First-principles data

ruthenium germanide RuGe (No. 194); DFT (PBEsol); structural energy difference relative to the P213 form 598.6 meV per atom
B2 RuSi; PET-OMat-S (machine-learned potential); structural energy difference relative to the P213 form 0.22 meV per atom
cobalt silicide CoSi (No. 225); GFN1-xTB (tight binding); structural energy difference relative to the P213 form 138.7 meV per atom
fluorite-type SiO<sub>2</sub>; non-SCC DFTB (tight binding); structural energy difference relative to the P213 form 1587 meV per atom
nickel silicide NiSi (No. 194), NiAs-type starting geometry; DFT (PBE) (remark: doubtful: it includes the strain energy of another functional's geometry); structural energy difference relative to the P213 form -9.04 meV per atom
iron silicide FeSi (No. 221); DFT (PBE) (remark: doubtful: it includes the strain energy of another functional's geometry); structural energy difference relative to the P213 form 28.30 meV per atom